With r2SCAN meta-GGA, we obtain for La7Pt2In2 [#44] a states at the Fermi level of 1.02 per eV per atom.
With r2SCAN meta-GGA, we obtain for Li2Mg2IrAuIn2 [P-4m2] a states at the Fermi level of 0.35 per eV per atom.
Calculations on MgHf2Pd3 [P4/mmm] with r2SCAN meta-GGA yield a states at the Fermi level of 0.66 per eV per atom.
With r2SCAN meta-GGA, we obtain for Ba5Pt2Au [#63] a states at the Fermi level of 0.41 per eV per atom.
With r2SCAN meta-GGA, we obtain for NbRhP [#189] a states at the Fermi level of 0.47 per eV per atom.
With r2SCAN meta-GGA, we obtain for La5Y6Sc [C2/m] a states at the Fermi level of 1.00 per eV per atom.
With r2SCAN meta-GGA, we obtain for Ba2Mg3In5 [#115] a states at the Fermi level of 0.39 per eV per atom.
Calculations on VMoIr6 [#187] with r2SCAN meta-GGA yield a states at the Fermi level of 0.50 per eV per atom.
With r2SCAN meta-GGA, we obtain for CuAg4Zn5 [#123] a states at the Fermi level of 0.25 per eV per atom.
Calculations on Ni3Be2Si2 [#160] with r2SCAN meta-GGA yield a states at the Fermi level of 0.32 per eV per atom.
Calculations on V2Rh3Pd [#65] with r2SCAN meta-GGA yield a states at the Fermi level of 0.68 per eV per atom.
With r2SCAN meta-GGA, we obtain for Sr2ScAu3Sn4 [#115] a states at the Fermi level of 0.34 per eV per atom.
With r2SCAN+rVV10, we obtain for EuAu2Cl8 [I422] a states at the Fermi level of 0.55 per eV per atom.
Calculations on TiCoPt2 [#123] with r2SCAN meta-GGA yield a states at the Fermi level of 0.25 per eV per atom.
Calculations on MnAu2Zn2 [#12] with r2SCAN meta-GGA yield a states at the Fermi level of 0.22 per eV per atom.
Calculations on Sc2Pd3Cu4 [#12] with r2SCAN meta-GGA yield a states at the Fermi level of 0.48 per eV per atom.